1. clean (110) face of GeO2 in the tetragonal rutile structure, etch step *GeBr2 + HBr(g) → *GeBr2-Br + H (on 1 O) (HBr splitting its H-Br bond; once the site has reacted with 2 HBr), 1.07 nm² cell: r²SCAN+rVV10 (remark: sensitive to the slab's thickness; charges from the smooth valence density) sum of the Bader charges of the atoms from the gas phase at the TS 0.05 e
2. near-interface interstitial H atom in the pseudomorphic Al0.5Ga0.5N-on-GaN(0001) stack, 5.1 Å into the GaN from interface 2, the N face, (000-1), of GaN against Al0.5Ga0.5N, bonded to 1 N at charge +1, bonded to 3 Ga at charge -1: HSE06 (remark: one site in one model; one charge is only metastable; its depth differs with its charge; this method missed its lab check) energy of the +1/0 transition level relative to the valence-band edge of GaN 3.84 eV, distance below the GaN CBM of the Fermi level at which charge states +1 and 0 have equal formation energy -0.63 eV, energy of the +1/0 transition level relative to the valence-band edge of Al0.5Ga0.5N 4.08 eV, distance below the Al0.5Ga0.5N CBM of the Fermi level at which charge states +1 and 0 have equal formation energy 0.07 eV
3. Si(100)-(2×1):H with one H on each dimer atom, etch step I(g) → I (on its neighbour Si), with the surface's Si-Si (the named bond) parted, and Si-H formed (the first reaction of I• near the Si-Si dimer bond of (*Si)2(*SiH)SiI), 1.18 nm² cell: HSE06-D3(BJ)//r²SCAN+rVV10 with a ωB97M-V cluster correction (remark: r2SCAN+rVV10 missed its lab check on barriers; a barrierless path may exist; another bond may react more easily; semilocal DFT tends to lower or remove radicals' barriers; the etchant has already bound at the start; the saddle may be that of another motion; without the halogen atom's spin-orbit coupling) energy of the TS referenced to the separated reactants -0.31 eV
4. a-SiO2 surface at a coverage of 4.1 OH/nm², band of the antisymmetric Si-O stretch of O bonded to two Si (mixed with the O-C stretch of CH3 bonded to O; one mode per cell) at the reacting site after the step O-H* + SiPh(OMe)3 → O-SiPh(OMe)2* + MeOH, 1.5 nm² cell: rev-vdW-DF2 (remark: such values missed their lab check in r2SCAN+rVV10; one small patch, and a learned potential made the glass; the product may have lower forms) band position (harmonic approximation) 981 cm-1